[GGA-PBEsol] LaIr4B4 (lanthanum iridium boride) (space group P42/n): E_form = -0.6 eV per atom
[r²SCAN] IrSi2 (space group C2/m): E_form = -0.5 eV per atom